r²SCAN run on amorphous In-Ga-Zn oxide (In:Ga:Zn = 3:2:1), O atom (bonded to 3 In and 1 Ga; 3.98 Å from the defect) at interstitial H (charge -1; as a hydroxyl; nearest metals Zn at 2.2 Å, Zn at 2.4 Å, Zn at 2.5 Å, In at 3.0 Å and In at 3.1 Å) (remark: such values missed their lab check; a learned potential made the glass; the structure isn't a minimum in HSE06; it may ionize in a larger cell; metals trap two of the electrons, and in HSE06 such forms are almost never as stable as charge +1; the sign means little, as η is near 1) finished: ¹⁷O quadrupole coupling constant (C_Q) = -2.54 MHz, electric field gradient asymmetry parameter = 0.99
r2SCAN on HSE06 geometries run on ordered Hf₀.₅Zr₀.₅O₂ (space group #7), lanthanum–tungsten complex (LaZr–WHf), polar orthorhombic phase, Hf and Zr in alternate (001) planes, charge -1, spin 1, about C1 symmetry, nucleus: Zr with 7 O at 2.04 to 2.25 Å, 3.43 Å from the atom with the most spin finished: Voronoi spin population of the atom = 0.007 electrons
r2SCAN on HSE06 geometries run on aluminum nitride, carbon–lithium complex (CN–LiAl), charge -2, spin 1/2, about C3v symmetry, nucleus: Al with 1 C at 1.89 Å and 3 N at 1.89 to 1.94 Å, 1.89 Å from the atom with the most spin, mean of 3 alike (remark: the isotropic part lacks core polarization) finished: a_iso(²⁷Al) = -36.5 MHz, ²⁷Al dipolar hyperfine coupling b (A∥ = a_iso + 2b) = 1.63 MHz
LAK ΔSCF on r2SCAN geometries run on amorphous 1:2:1 indium-gallium-zinc oxide, random atom, no defects (remark: not checked against measurements; a learned potential made the glass) finished: average Zn 2p chemical shift from the mean zinc binding energy in the defect-free film (16 sites) = -0.03 eV, Zn 2p core-level binding energy shift relative to the Zn average in the defect-free film (minimum over 16 sites) = -0.48 eV, Zn 2p core-level binding energy shift relative to the Zn average in the defect-free film (maximum over 16 sites) = 0.63 eV, 1σ spread of the Zn 2p core-level binding-energy shift over 16 sites = 0.29 eV, avg. ΔBE(Zn 2p) (12 sites bonded to 4 O, vs. mean Zn BE of the defect-free film) = 0.02 eV, avg. ΔBE(Zn 2p) (3 sites bonded to 5 O, vs. mean Zn BE of the defect-free film) = -0.25 eV
r2SCAN+rVV10 run on otherwise clean InAs(001) with the β2(2×4) reconstruction, reaction PH3(g) + Cl* → PH2* + HCl(g) (exchange with a surface group; the molecule's H atom bonds to the surface group's Cl atom, and the rest of the molecule stays on the surface) at a surface In atom at the trench's edge, As-H at a neighbouring site, 2.96 nm² periodic surface cell (remark: the saddle may be that of another motion) finished: zero-point vibrational energy (ZPVE) correction to the barrier height, measured from the adsorbed state = -0.08 eV, zero-point vibrational energy (ZPVE) correction to the TS energy, relative to the separated reactants = -0.01 eV
r²SCAN run on amorphous 4:1:1 indium-gallium-zinc oxide, O atom (bonded to 1 In and 2 Zn; to 2 In and 2 Zn without the defect; 3.46 Å from the defect) at an O vacancy (charge +2; the missing O was bonded to 4 In; nearest metals In at 2.0 Å, In at 2.3 Å, In at 2.5 Å, In at 2.6 Å and In at 3.1 Å) (remark: not checked against measurements; a learned potential made the glass; includes a lasting rearrangement of the glass; without the cell's charged background, about 0.2 eV higher per unit of positive charge; with the core hole its sign may differ) finished: initial-state O 1s core-level shift (CLS) from the mean O binding energy in the defect-free film = -0.24 eV, initial-state contribution to the O 1s binding energy shift, referenced to the same atom with no defect present = -0.29 eV
PBEsol on r2SCAN geometries run on titanium disilicide (space group #63), Mn impurity, rich limits from the elemental reference phases or the onset of spontaneous vacancy formation, neglecting secondary compound phases (remark: the same calculation in r2SCAN missed its lab check; this route is in doubt) finished: equilibrium activation energy Q for diffusion via Ti vacancies in the Ti-rich limit, measured from its lowest-energy site = 9.68 eV, equilibrium activation energy for diffusion by the Ti vacancy mechanism, relative to its most stable site (Si-rich limit) = 5.44 eV
r2SCAN+rVV10 run on polar orthorhombic (Pca21) Hf₀.₅Zr₀.₅O₂ with Er on 6.25% of the cation sites and compensating vacancies on 1.56% of the O sites, (001) film with εxx = εyy = 0% in the film plane, one Hf₁₅Zr₁₅Er₂O₆₃ SQS supercell, homogeneous reversal via space group Pbcm, O atoms traversing the cation planes (remark: not checked against measurements) finished: transition-state energy for polarization switching, relative to the initial polar state = 150.4 meV per formula unit, energy of the switched state relative to the initial state, with the dopant sites unchanged = 3.3 meV per formula unit, Ps = ΔP/2 along the c axis = 66.6 μC cm⁻²
HSE run on rutile GeO2 (space group P42/mnm), Cd on Ge's site, charge -1, spin 1/2, about D2h symmetry, nucleus: O with 2 Ge at 1.83 to 1.85 Å and 1 Cd at 2.07 Å, 2.07 Å from the atom with the most spin, mean of 4 alike finished: PAW-sphere p spin population of the atom = 0.159 electrons
PBEsol ΔSCF on r2SCAN+rVV10 geometries run on Si₃N₄(0001) (β phase, NH₂: 6.0 nm⁻², NH: 6.0 nm⁻²), C atom (in a molecule with no bond to the surface; bonded to 2 H and 2 C; one of 2 alike) of intact adsorbed Ru(EtCp)2, areal coverage of 0.67 per square nanometer (remark: not checked against measurements) finished: core-level C 1s binding-energy shift (relative to C bonded to 2 H and 2 C in gaseous Ru(EtCp)2) = -1.07 eV
PBEsol ΔSCF on r2SCAN+rVV10 geometries run on α-cristobalite SiO₂(101) with 4.9 Q³ silanols/nm², C atom (in C2H5Cl3W; bonded to 3 H and C) of the adsorbed product of the step O-WCl4* + BEt3 → O-WEtCl3* + BEt2Cl (earlier: WCl5 binds at O-H and loses Cl as HCl), areal coverage of 0.61 per square nanometer (remark: its lab check passed, but had no case like this; the product may have lower forms) finished: C 1s BE (vs. E_vac of the adsorbate-free surface, one-point calibration to experiment) = 290.19 eV
rev-vdW-DF2 run on Cu(100) (clean surface), ordered monolayer of the phosphonic acid C6H2F5O3P (R-PO(OH)2 → RPO3H* + ½ H2, R = pentafluorophenyl), 3.16 × 10¹⁴ molecules/cm², 2 per cell (remark: this kind of calculation missed its lab check; such changes were mostly too negative) finished: overlayer-induced change in work function ΔW = -0.07 eV
HSE06-D3//r2SCAN+rVV10 run on SiHMe3 adsorbed on a free monolayer of WS2, coverage 0.72 per nm², intact (remark: not checked against measurements) finished: Ead (negative values indicate attraction to the surface) = -0.54 eV
r2SCAN+rVV10//rev-vdW-DF2 run on CH₃CHCHC(CH₃)O on Al/Cu-terminated η2-CuAl(001) (axis setting b < c < a) (remark: the same calculation in rev-vdW-DF2 missed its lab check on binding energies) finished: free energy of adsorption with harmonic vibrational contributions at 200 °C and 10 Pa = -1.52 eV, free energy of adsorption with harmonic vibrational contributions at 300 °C and 10 Pa = -1.22 eV, free energy of adsorption with harmonic vibrational contributions at 400 °C and 10 Pa = -0.92 eV
LDA run on anatase TiO2 with 1 Lu for Ti and 1 Ta for Ti in 16 formula units, lowest arrangement found, stress-free, space group Pm, the ideal anatase cell's axes a ≤ b (remark: not checked against measurements; includes local shifts around the defects) finished: mean polar off-centring of titanium along the a axis = 0.001 Å, average b-axis polar displacement of titanium atoms = 0.000 Å, average polar shift of Ti in the c direction = 0.002 Å, ionic polarisation using formal charges = 0.5 μC cm⁻²
r2SCAN+rVV10//rev-vdW-DF2 run on adsorbed SiH₂CH₃ on the silicon-terminated (111) surface of CoSi₂ already bearing 1.8 PF₃ per square nanometer, lateral cell area: 1.12 nm² (remark: the same calculation in rev-vdW-DF2 missed its lab check on clean surfaces) finished: reaction energy to form it from the gases CH₄, SiH₄ and H₂ = -0.85 eV, change in adsorption energy relative to the clean surface (positive = weaker binding) = -0.10 eV
r2SCAN+rVV10 run on bare tetragonal SrTiO3(001), TiO2-ended, etch step *TiBr + HBr(g) → *TiBr-Br + H (on 1 O) (HBr splitting its H-Br bond; once the site has reacted with 1 HBr), 1.21 nm² cell (remark: not checked against measurements) finished: binding energy of the reactant on the surface before reaction (negative if bound) = -0.55 eV
HSE run on baddeleyite-type hafnium dioxide, tin–oxygen complex (Sn_Hf–Oᵢ), charge +1, spin 1/2, about C1 symmetry, nucleus: O with 3 Hf at 2.07 to 2.13 Å and 1 O at 2.18 Å, 2.18 Å from the atom with the most spin finished: smallest-magnitude principal value of the ¹⁷O hyperfine tensor = -0.02 MHz, intermediate-magnitude principal value of the ¹⁷O hyperfine tensor = 0.36 MHz, ¹⁷O A-tensor eigenvalue of largest magnitude = -106 MHz, core contribution to the ¹⁷O Fermi contact term = 30.3 MHz
LAK on r2SCAN geometries run on amorphous 2:1:3 indium-gallium-zinc oxide, O atom (bonded to 1 Ga and 2 Zn; 3.47 Å from the defect) at interstitial H (charge -1; as H on metal; nearest metals In at 1.9 Å, In at 2.0 Å, In at 3.0 Å, Zn at 3.5 Å and Zn at 3.6 Å) (remark: such values missed their lab check; a learned potential made the glass; usually not the lowest form at this charge; includes a lasting rearrangement of the glass) finished: ¹⁷O quadrupole coupling constant (C_Q) = 4.09 MHz
HSE06 on r2SCAN geometries run on amorphous oxide of Ga and Zn in the atomic ratio 2:1, Ga atom (bonded to 4 O; 3.76 Å from the defect) at an O vacancy holding one H (charge -1; as H on metal; the missing O was bonded to 2 Ga and 1 Zn; nearest metals Ga at 1.6 Å, Zn at 1.8 Å, Ga at 3.1 Å, Zn at 3.4 Å and Ga at 3.5 Å) (remark: such values missed their lab check; a learned potential made the glass; metals trap two of the electrons) finished: NQCC C_Q for Ga-71 = -8.0 MHz
r²SCAN run on CuI (space group F-43m), in tension along [100], other stresses relaxed (remark: on a k-mesh that may miss the band edges) finished: computed band gap at 12.5% tensile strain = 1.45 eV, computed band gap at 15% tensile strain = 1.39 eV, computed band gap at 17.5% tensile strain = 1.31 eV, computed band gap at 20% tensile strain = 1.24 eV, computed band gap at 22.5% tensile strain = 1.15 eV, computed band gap at 25% tensile strain = 1.06 eV
harmonic transition-state theory on optB88-vdW//rev-vdW-DF2 run on the reaction MoOCl4* → MoCl4* + O* on Mo(321) precovered with 7.2 CH3 per nm², 1.11 nm² cell (remark: the same calculation in rev-vdW-DF2 missed its lab check on clean surfaces' barriers; the layer rearranges into a higher form than its reference, and a lower one may exist; the barrier may be too high, as the path starts above the reactants' lowest state; the search may have missed a lower arrangement of the layer; may be too fast, as any rise to the separated fragments isn't counted) finished: lg(k_fwd/s⁻¹) at 200 °C = -1.9, lg(k_fwd/s⁻¹) at 300 °C = 0.9, lg(k_fwd/s⁻¹) at 400 °C = 2.8
harmonic transition-state theory on rev-vdW-DF2 run on reaction Hf(NH2)(Cp)* → HfCp(NH)* + H* on Hf/N-terminated HfN(100) (remark: this method missed its lab check on barriers; the barrier may be too low, as DFT didn't follow the whole path) finished: lg(k_fwd/s⁻¹) at 200 °C = 6.6, lg(k_fwd/s⁻¹) at 300 °C = 7.7, lg(k_fwd/s⁻¹) at 400 °C = 8.5, log₁₀(k_−1/s⁻¹), reverse step, per site with θ = 1 for each reacting adsorbate, T = 300 °C = 4.3
r²SCAN run on amorphous 10:1:1 indium-gallium-zinc oxide, In atom (neighbours O at 2.10, 2.18, 2.21, 2.25 and 2.43 Å; H at 1.83 Å; nearest metal Zn at 3.14 Å; 1.83 Å from the defect) at an O vacancy holding two H (charge 0; as two H on metals; the missing O was bonded to 2 Ga and 1 Zn; nearest metals Ga at 1.6 Å, Ga at 2.1 Å, Zn at 2.1 Å, Ga at 3.2 Å and In at 3.5 Å) (remark: not checked against measurements; a learned potential made the glass; includes a lasting rearrangement of the glass; with the core hole its sign may differ) finished: initial-state In 1s core-level shift (CLS) from the mean In binding energy in the defect-free film = -0.10 eV, initial-state contribution to the In 1s binding energy shift, referenced to the same atom with no defect present = -0.22 eV
HISS run on O vacancy decorated with 2 F atoms near the amorphous Hf₀.₅Zr₀.₅O₂/amorphous SiO₂ interface, distance from interface 1 into the amorphous Hf₀.₅Zr₀.₅O₂: 1.2 Å (remark: one site in one model; a nearby site is lower; a lower state of another sort isn't counted; a lower structure may be missing; includes a wider rearrangement of the stack; not checked against measurements) finished: total binding energy with respect to 2 isolated F atoms (positive = stable), Fermi level at the a-Hf₀.₅Zr₀.₅O₂ valence band edge = 3.36 eV, binding energy of 2 F relative to free atoms (positive = bound), with the Fermi level at midgap of amorphous Hf₀.₅Zr₀.₅O₂ = 9.47 eV
HSE06 on r2SCAN geometries run on amorphous In-Ga-Zn oxide (In:Ga:Zn = 2:1:1), In atom (neighbours O at 2.05, 2.09, 2.12, 2.19 and 2.34 Å; nearest metal Ga at 2.95 Å; 2.66 Å from the defect) at an O vacancy (charge +1; the missing O was bonded to 2 In, 1 Ga and 1 Zn; nearest metals Ga at 2.2 Å, Zn at 2.2 Å, In at 2.4 Å, In at 2.7 Å and In at 3.2 Å) (remark: a learned potential made the glass; this form is never the stable one in HSE06) finished: s-projected atomic spin population (PAW sphere) = 0.011 electrons, atomic p spin population (PAW sphere) = 0.007 electrons, net spin of d character in the atom's projector augmented-wave sphere = 0.006 electrons
HSE06 + transition-state theory with r2SCAN prefactors run on H_i defect in amorphous In-Ga-Zn oxide, cation ratio In:Ga:Zn = 1:1:2, averaged across sites (remark: a learned potential made the glass; not checked against measurements; leaves out hops that are too fast for the theory, which lowers the mean) finished: log10 proton hopping rate [s⁻¹], lowest-Ea jump to a neighboring O, charge +1, 400 °C = 8.1
r2SCAN+rVV10 run on clean InP(110) surface after uptake of 10.9 Br atoms/nm², reaction HBr(g) → Br(surface) + 1/2 H2(g), A = 1.47 nm² per surface cell (remark: this method missed its lab check on metals; a rebuilt layer, which a real surface needn't reach) finished: average ΔE of reaction over the coverage range from zero to the present coverage = -0.91 eV
HISS + transition-state theory with r2SCAN prefactors run on H at an interstitial site in amorphous In-Sc oxide (In:Sc = 5:1 at. ratio), averaged across sites (remark: a learned potential made the glass; not checked against measurements; only 4 of 12 sites gave a value; in r2SCAN it would probably ionise first at most sites) finished: log10 of the hop rate (s⁻¹) for the lowest-barrier jump of metal-bound H to form a hydroxyl, charge state -1, 100 °C = -1.4, log10 of the hop rate (s⁻¹) for the lowest-barrier jump of metal-bound H to form a hydroxyl, charge state -1, 250 °C = 2.8, log10 of the hop rate (s⁻¹) for the lowest-barrier jump of metal-bound H to form a hydroxyl, charge state -1, 400 °C = 5.1
HSE run on an O vacancy in amorphous Ga-Sn oxide (Ga:Sn = 1:1), 12 sampled sites that can trap electrons, Fermi level at the conduction band minimum (remark: a learned potential made the glass; not checked against measurements) finished: share of sites most stable in charge state +2 = 58 %, share of sites most stable in charge state 0 = 42 %
r²SCAN run on rhombohedral barium titanium oxide (space group #160), tantalum at an interstitial site (Taᵢ) (remark: the spin is unsure; a lower state may be missing; the guest may have taken a host atom's site) finished: number of unpaired spins in charge state +5 = 0.0, number of unpaired spins in charge state +4 = 1, on-site magnetic moment of Ta in the +4 charge state, integrated over the PAW sphere = 0.00 μ_B
PBEsol ΔSCF on r2SCAN+rVV10 geometries run on hydroxylated h-La₂O₃(0001) with 10.0 OH nm⁻², C atom (in C2H6AlO; bonded to 3 H and C) of the adsorbed product of the step O-AlEt2* + H2O → O-AlEt(OH)* + C2H6 (earlier: AlEt3 monomer binds at O-H and loses Et as C2H6), areal coverage of 0.83 per square nanometer (remark: its lab check passed, but had no case like this; one of several forms of this termination; the surface is metastable, as it has a lower form; the product may have lower forms; a little less sure, as it converged slowly) finished: C 1s BE (vs. E_vac of the adsorbate-free surface, one-point calibration to experiment) = 289.01 eV